First-principles data

Q: What does PBEsol+DMFT at 600 K with a fixed double counting, paramagnetic give for CoSn4 (space group Ccce)?
A: The DMFT spectral gap in the paramagnetic state is 0.0 eV, the effective mass enhancement from dynamical mean-field theory is 1.17, the Sommerfeld coefficient γ per formula unit from DMFT is 6.9 mJ/(mol K²), the DMFT instantaneous local magnetic moment is 1.362 Bohr magnetons and the DMFT persistent local moment is 0.13 Bohr magnetons.

Q: What does r2SCAN+DMFT at 600 K with a fixed double counting, paramagnetic give for NdFe4B4 (space group P42/n) (remark: 4f levels left out; 4f moments left out)?
A: The DMFT spectral gap in the paramagnetic state is 0.0 eV, the effective mass enhancement from dynamical mean-field theory is 1.48, the Sommerfeld coefficient γ per formula unit from DMFT is 32.6 mJ/(mol K²), the largest DMFT instantaneous local moment m_inst along the spin quantisation axis is 1.76 Bohr magnetons and the maximum persistent local magnetic moment along one axis in the paramagnetic state (DMFT) is 0.32 Bohr magnetons.

Task: estimate the r2SCAN+DMFT at 600 K with a fixed double counting, paramagnetic result for SrFe2Ge2 (space group C2/m).
Answer: DMFT spectral gap in the paramagnetic state 0.0 eV, largest DMFT instantaneous local moment m_inst along the spin quantisation axis 2.16 Bohr magnetons and maximum persistent local magnetic moment along one axis in the paramagnetic state (DMFT) 1.37 Bohr magnetons

Q: What does r2SCAN+DMFT at 600 K with a fixed double counting, paramagnetic give for Mn8Si2B3 (space group Pmmn)?
A: The DMFT spectral gap in the paramagnetic state is 0.0 eV, the largest DMFT instantaneous local moment m_inst along the spin quantisation axis is 2.82 Bohr magnetons and the DMFT persistent local moment is 2.35 Bohr magnetons.